Ag9Cu9Al16In2 intermetallic (space group Cm), far configuration by r2SCAN+rVV10 (remark: doubtful: it includes the strain energy of another functional's geometry) -> defect pairing energy (negative when pairing is favourable) -0.137 eV
zinc tungsten nitride ZnW8N9 (space group Cc), pair arrangement: intermediate by N12 (remark: doubtful: it includes the strain energy of another functional's geometry) -> defect pairing energy (negative when pairing is favourable) 0.145 eV
Ca2Sc2AlZn7 (space group Cmm2), close pair by r2SCAN+rVV10 (remark: doubtful) -> defect pairing energy (negative when pairing is favourable) 0.005 eV
Mg5SbZn3S9 (space group P1), pair in the close arrangement by r2SCAN+D3(BJ) (remark: doubtful: it includes the strain energy of another functional's geometry) -> defect pairing energy (negative when pairing is favourable) -1.247 eV
Ta3W3S6SbTe5 (space group Cm), pair arrangement: intermediate by PET-OMat-S (machine-learned potential) (remark: doubtful: it includes the strain energy of another functional's geometry) -> defect pairing energy (negative when pairing is favourable) -0.353 eV
CdGa6N2P5 (space group C2), far configuration by PBEsol (remark: doubtful: the reference from which the result counts may be unsound) -> defect pairing energy (negative when pairing is favourable) -0.078 eV
In2Ga6AsSe7 (space group P1), pair arrangement: intermediate by r2SCAN+D3(BJ) (remark: doubtful: the reference from which the result counts may be unsound) -> defect pairing energy (negative when pairing is favourable) -0.114 eV
hafnium molybdenum germanide Hf10MoGe5 (space group C2/m), pair in the close arrangement by r2SCAN+SOC (remark: doubtful: it includes the strain energy of another functional's geometry) -> defect pairing energy (negative when pairing is favourable) -0.560 eV
Mg4B15Ge (space group Cm), pair arrangement: intermediate by PBEsol (remark: doubtful) -> defect pairing energy (negative when pairing is favourable) -0.862 eV
K4Sc2In2PO7 (space group P1), pair arrangement: intermediate by r2SCAN -> defect pairing energy (negative when pairing is favourable) -2.644 eV
Sn6GaGe8C3 (space group P1), far configuration by r2SCAN (remark: doubtful) -> defect pairing energy (negative when pairing is favourable) -0.158 eV
niobium iron sulfide Nb8FeS9 (space group P1), pair arrangement: intermediate by r2SCAN+rVV10 (remark: doubtful: the cells may be in different spin or electronic states, so their differences needn't come from the stated change) -> defect pairing energy (negative when pairing is favourable) 0.229 eV
In3Ga6As8Te (space group R3m), far pair by HSE06 (remark: doubtful: it includes the strain energy of another functional's geometry) -> defect pairing energy (negative when pairing is favourable) 0.076 eV
SrMo15 (space group R-3m), far pair by HSE06 (remark: doubtful: it includes the strain energy of another functional's geometry) -> defect pairing energy (negative when pairing is favourable) 0.180 eV
GaAl5GeBN8 (space group Fmm2), far configuration by PBEsol (remark: doubtful) -> defect pairing energy (negative when pairing is favourable) -0.629 eV
yttrium scandium silicide Y7ScSi8 (space group C2/m), pair in the close arrangement by GAM (remark: doubtful: it includes the strain energy of another functional's geometry) -> defect pairing energy (negative when pairing is favourable) -0.044 eV
B24AuSi7 (space group P1), pair arrangement: intermediate by PBEsol (remark: doubtful: the cell isn't fully relaxed) -> defect pairing energy (negative when pairing is favourable) -0.920 eV
Sc9Ni3PtAu5 intermetallic (space group Cm), far configuration by MS1 (remark: doubtful: it includes the strain energy of another functional's geometry) -> defect pairing energy (negative when pairing is favourable) -0.113 eV
MgCd7Se4Te4 (space group Cm), close pair by HSE06 (remark: doubtful: the cells may differ in a second way, such as a distortion that only some of them made, so their differences needn't come from the stated change) -> defect pairing energy (negative when pairing is favourable) -0.207 eV
Ga6Al3As5TeSb3 (space group Cm), pair in the close arrangement by r2SCAN (remark: doubtful: the cells may differ in a second way, such as a distortion that only some of them made, so their differences needn't come from the stated change) -> defect pairing energy (negative when pairing is favourable) 0.247 eV
cesium sodium lead antimonide Cs6Na2Pb7Sb (space group P1), far configuration by rVV10 (remark: doubtful: it includes the strain energy of another functional's geometry) -> defect pairing energy (negative when pairing is favourable) 0.110 eV
ordered YHfZn1.75Cd0.25 (space group I4/mmm), pair arrangement: intermediate by CHGNet 0.3.0 (machine-learned potential) -> defect pairing energy (negative when pairing is favourable) -0.029 eV
Ge3Bi12Si2Te19 (space group P31m), far configuration by r2SCAN+rVV10 (remark: doubtful: the reference from which the result counts may be unsound) -> defect pairing energy (negative when pairing is favourable) -0.497 eV
Cd4P7Te (space group P1), far configuration by r2SCAN+rVV10 -> defect pairing energy (negative when pairing is favourable) -0.644 eV